HSE06 on r2SCAN+rVV10 geometries predicts that wurtzite GaN with Er on 4.17% of the cation sites (stress-free, one quasi-random Ga46Er2N48 cell, lowest unconstrained path found for polarization reversal in 48 formula units) (remark: 4f levels left out) has a computed band gap (at the transition state) of 3.04 eV.
HSE06 on r2SCAN+rVV10 geometries gives polar o-ZrO₂ with 6.25% of the cations replaced by Gd and 1.56% of the O sites left vacant as compensation ((001) film, equibiaxial strain -2%, one SQS realization, cell contents Zr₃₀Gd₂O₆₃) (remark: not checked against measurements; 4f levels left out) a computed band gap (counting any defect levels) of 5.14 eV.
r2SCAN meta-GGA predicts that polar o-Hf₀.₅Zr₀.₅O₂ with 6.25% of the cations replaced by Gd and 1.56% of the O sites left vacant as compensation (epitaxial constraint: polar phase (001), biaxial strain -1%, orientation of lowest energy for this phase, 1 SQS, Hf₁₅Zr₁₅Gd₂O₆₃) (remark: not checked against measurements; 4f levels left out) has a computed band gap (counting any defect levels) of 3.85 eV.
DFT-LDA gives rutile TiO2 ((100) film at +1% biaxial strain, space group Pnnm) (remark: not checked against measurements) a computed band gap of 1.83 eV.